| crystal | symmetry | system | functional | energy gap E$_g$ of the band structure used, at the HSE06+SOC level [eV] |
|---|---|---|---|---|
| BeSnP2 | I-42d | - | r2SCAN's bands fitted to HSE06's (with spin-orbit coupling) | 1.61 |
| ZnAlSbTe | R3m | - | r2SCAN's bands fitted to HSE06's (with spin-orbit coupling) | 1.77 |
| Mg$_4$TeSe$_2$S | Pmn2$_1$, #31 | temperature: 600, bands: hse06, carriers: holes, doping: 19 | r2SCAN's bands fitted to HSE06's (with spin-orbit coupling) | 3.46 |
| CdGeO$_3$ (cadmium metagermanate) | C2/c, #15 | - | r2SCAN's bands fitted to HSE06's (with spin-orbit coupling) | 3.26 |
| In$_4$SnTe$_7$ | Pmn2$_1$, #31 | - | r2SCAN's bands fitted to HSE06's (with spin-orbit coupling) | 1.42 |
| Ca$_3$PbSe$_4$ | Pmmm, #47 | - | r2SCAN's bands fitted to HSE06's (with spin-orbit coupling) | 1.88 |
| defect chalcopyrite HgIn$_2$Te$_4$ | I$\bar{4}$, #82 | - | r2SCAN's bands fitted to HSE06's (with spin-orbit coupling) | 1.03 |
| TeSe$_3$O | P1, #1 | - | r2SCAN's bands fitted to HSE06's (with spin-orbit coupling) | 1.70 |
| LaYO$_2$(O$_2$) | Cm, #8 | - | r2SCAN's bands fitted to HSE06's (with spin-orbit coupling) | 5.41 |
| ordered Mg$_{0.75}$Cd$_{0.25}$S | P$\bar{4}$3m, #215 | - | r2SCAN's bands fitted to HSE06's (with spin-orbit coupling) | 3.76 |
| Mg$_2$Sn$_2$As$_3$P | C2, #5 | temperature: 900, bands: hse06, carriers: electrons, doping: 19 | r2SCAN's bands fitted to HSE06's (with spin-orbit coupling) | 1.42 |
| FeSi$_4$P$_4$ | P1, #1 | - | r2SCAN's bands fitted to HSE06's (with spin-orbit coupling) | 1.76 |
| Ta$_2$Se$_9$ | P$\bar{1}$, #2 | - | r2SCAN's bands fitted to HSE06's (with spin-orbit coupling) | 1.20 |
| In5P3S3 | Pmm2 | - | r2SCAN's bands fitted to HSE06's (with spin-orbit coupling) | 1.70 |
| Bi$_4$GeTe$_7$ | P$\bar{3}$m1, #164 | - | r2SCAN's bands fitted to HSE06's (with spin-orbit coupling) | 0.13 |
| Cu$_2$CdSiTe$_2$S$_2$ | Fmm2, #42 | - | r2SCAN's bands fitted to HSE06's (with spin-orbit coupling) | 1.14 |
| (C$_5$H$_5$NBr)(BF$_4$) | C2/c, #15 | - | r2SCAN's bands fitted to HSE06's (with spin-orbit coupling) | 4.77 |
| ordered CdTe$_{0.8}$S$_{0.2}$ | R3m, #160 | - | r2SCAN's bands fitted to HSE06's (with spin-orbit coupling) | 0.83 |
| ZnAl2GeN4 | Pmn21 | temperature: 900, bands: hse06, carriers: electrons, doping: 19 | r2SCAN's bands fitted to HSE06's (with spin-orbit coupling) | 4.42 |
| La$_3$SbN$_2$ | P2$_1$/m, #11 | temperature: 600, bands: hse06, carriers: electrons, doping: 19 | r2SCAN's bands fitted to HSE06's (with spin-orbit coupling) | 1.31 |
| Ag$_2$InAlTe$_4$ | I$\bar{4}$, #82 | - | r2SCAN's bands fitted to HSE06's (with spin-orbit coupling) | 1.32 |
| KCu$_2$NbSe$_4$ | Ama2, #40 | - | r2SCAN's bands fitted to HSE06's (with spin-orbit coupling) | 2.26 |
| AcN (actinium mononitride) | P6$_3$mc, #186 | - | r2SCAN's bands fitted to HSE06's (with spin-orbit coupling) | 0.81 |
| Cu$_2$GaBSe$_4$ | I$\bar{4}$, #82 | - | r2SCAN's bands fitted to HSE06's (with spin-orbit coupling) | 2.06 |